First-principles data

With r2SCAN and r2SCAN+rVV10, we obtain for scandium aluminum selenide (ScAlSe3) (space group Ama2, orthorhombic) (remark: signs depend on the cell's orientation) a r33^el of 1.27 pm/V, a r23^el of 0.06 pm/V, a r51^el of -0.91 pm/V, a r13^el of -0.91 pm/V and a r42^el of 0.04 pm/V.
With r2SCAN, we obtain for layered antiperovskite Li7O2Br3 an average Li vibrational frequency ω_av of 326 cm-1, an average O vibrational frequency ω_av of 364 cm-1 and an average Br vibrational frequency ω_av of 97 cm-1.
Calculations on BaLaScO4 (space group I4mm) with r2SCAN yield a mean ε_∞ of 4.46.
With r2SCAN, we obtain for SrBi2HfO6 (space group R3) a strongest infrared line wavenumber of 226 cm-1, an intensity of the strongest infrared line of 1886 km/mol, a ΣI_IR of 10287 km/mol and a highest infrared-active longitudinal optical mode frequency of 634 cm-1.
Calculations on Zn3(AsO4)2 (space group P21/c, monoclinic) (300 K) with r2SCAN yield a 100 × F_cubic/F_harmonic at classical thermal displacements of 15, a four-phonon percentage of the total scattering rate of heat-carrying phonons of 26 and a percentage contribution of tunneling to thermal conductivity of 47.
Calculations on barium niobium nitride (Ba2NbN3) (space group C2/c, monoclinic) (300 K) with r2SCAN yield a median mean free path of heat carriers of 22 nm, a median heat-carrier speed of 2.2 km/s and a median τ of heat-carrying phonons of 9.9 ps.
Calculations on TlHoSe2 (space group R-3m) (at 300 K) with r2SCAN+rVV10 yield a median mean free path of heat carriers of 9.8 nm, a median heat-carrier speed of 1.5 km/s and a median τ of heat-carrying phonons of 7.2 ps.
Calculations on sodium gallium chromium oxide (NaGaCr2O8) (space group C2/m, monoclinic) (300 K) with r2SCAN yield a 100 × F_cubic/F_harmonic at classical thermal displacements of 14, a four-phonon percentage of the total scattering rate of heat-carrying phonons of 21 and a percentage contribution of tunneling to thermal conductivity of 15.
Calculations on zinc scandium chromium oxide (ZnScCrO4) (space group Imma, orthorhombic) (600 K) with r2SCAN+U yield a median mean free path of heat carriers of 69 nm, a median heat-carrier speed of 3.8 km/s and a median τ of heat-carrying phonons of 16 ps.
Calculations on rhabdophane-type NdPO4 with r2SCAN (remark: signs depend on the cell's orientation) yield a r41^el of 0.00 pm/V.
With r2SCAN+U, we obtain for zinc nickel oxide (ZnNi2O4) (space group I41/a, tetragonal) (300 K) a 100 × F_cubic/F_harmonic at classical thermal displacements of 15, a four-phonon percentage of the total scattering rate of heat-carrying phonons of 3 and a percentage contribution of tunneling to thermal conductivity of 2.
Calculations on AgCr(SO4)2 (space group C2/m) with r2SCAN+U yield an average Ag vibrational frequency ω_av of 70 cm-1, an average Cr vibrational frequency ω_av of 311 cm-1, an average S vibrational frequency ω_av of 682 cm-1 and an average O vibrational frequency ω_av of 518 cm-1.
With r2SCAN, we obtain for Gd3(BO3)2F3 (space group C2/c, monoclinic) an rms vibrational amplitude of O in the a direction at 298 K of 0.086 Å, an O rms displacement from equilibrium along b, ⟨u_b²⟩^(1/2), at 298 K of 0.081 Å, a r.m.s. amplitude of thermal vibration of O along the c-axis at T = 298 K of 0.072 Å, an rms vibrational amplitude of F in the a direction at 298 K of 0.097 Å, a F rms displacement from equilibrium along b, ⟨u_b²⟩^(1/2), at 298 K of 0.099 Å and a r.m.s. amplitude of thermal vibration of F along the c-axis at T = 298 K of 0.113 Å.
Calculations on Sr2ScNbO6 (space group C2/m) with r2SCAN yield a formation energy from the elements of -3.42 eV atom⁻¹.
Calculations on Bi3Mg2Sb3O14 (space group R-3m, rhombohedral) with r2SCAN yield a V/N of 12.7 Å3/atom.
Calculations on conduction-band electrons in calcium silver phosphide (CaAgP) (space group P-62m, hexagonal) with r2SCAN with spin–orbit coupling (remark: The undoped crystal's own electrons and holes change the coefficient by 10 μV/K or more up to 10¹⁸ per cm³ at 300 K, up to 10¹⁹ at 600 K and up to 10¹⁹ at 900 K, and the second set's often at heavier doping and lower temperature too. Those values, of which some even have their sign reversed, hang on the gap, and on giving electrons and holes the same relaxation time. r2SCAN usually makes a gap too narrow. HSE06 gives these bands a gap of 0.18 eV) yield a Seebeck coefficient at 600 K and a carrier concentration of 1e+18 cm⁻³ of 3 uV/K, a Seebeck coefficient at 600 K and a carrier concentration of 1e+19 cm⁻³ of -68 uV/K and a Seebeck coefficient at 600 K and a carrier concentration of 1e+20 cm⁻³ of -51 uV/K.
Calculations on CuGaAlO4 (space group P4122) (at 600 K) with r2SCAN yield a 100 × F_cubic/F_harmonic at classical thermal displacements of 21, a four-phonon percentage of the total scattering rate of heat-carrying phonons of 7 and a percentage contribution of tunneling to thermal conductivity of 13.
With r2SCAN with spin–orbit coupling, we obtain for NiPdSi (space group P-62m) (remark: The undoped crystal's own electrons and holes change the coefficient by 10 μV/K or more up to 10²¹ per cm³ at 300 K, up to 10²¹ at 600 K and up to 10²¹ at 900 K, and the second set's often at heavier doping and lower temperature too. Those values hang on the overlap, and on giving electrons and holes the same relaxation time) an intrinsic thermopower at room temperature of 10 uV/K, an intrinsic thermopower at 600 K of 18 uV/K and an intrinsic thermopower at 900 K of 23 uV/K.
Calculations on conduction-band electrons in Ba4OCl6 (space group P63mc, hexagonal) with HSE06 with spin–orbit coupling yield a maximum PF/τ at room temperature with a Seebeck coefficient of at least 100 μV/K in magnitude of 2.7 ×10¹⁰ W/(m K² s) and a maximum PF/τ at 600 K with a Seebeck coefficient of at least 100 μV/K in magnitude of 13 ×10¹⁰ W/(m K² s).
Calculations on TlHP2O7 (space group P21/c, monoclinic) with r2SCAN yield a mean Tl on-site force constant of 228 N/m, a mean H on-site force constant of 247 N/m, a mean P on-site force constant of 998 N/m and a mean O on-site force constant of 376 N/m.
Calculations on chromium fluoride (CrF4) (space group C2/c, monoclinic) with r2SCAN+U+rVV10 and HSE06 yield an electronic dielectric constant of 2.69, an ε_0 − ε_∞ of 2.69, a refractive index (RI) of 1.64, a birefringence of 0.045, an optical reflectivity at photon energies below E_g of 0.059 and an α_e of 5.03 Å³ per formula unit.
With HSE06, we obtain for holmium arsenide (HoAs) (space group Fm-3m, cubic) a ratio of electrical conductivity to relaxation time at room temperature without doping of 79 ×10¹⁸ per Ω m s, a ratio of electrical conductivity to relaxation time at 600 K without doping of 80 ×10¹⁸ per Ω m s and a ratio of electrical conductivity to relaxation time at 900 K without doping of 82 ×10¹⁸ per Ω m s.
Calculations on Ba(O2)3 (space group C2/c, monoclinic) with r2SCAN yield an α_V/3 at 100 K of 36.0 ppm/°C, an α_V/3 at 200 K of 47.0 ppm/°C and an α_V/3 at room temperature of 49.0 ppm/°C.
With r2SCAN+rVV10, we obtain for InSbSe4 (space group P2/m, monoclinic) a calculated fundamental gap including spin–orbit effects of 0.00 eV.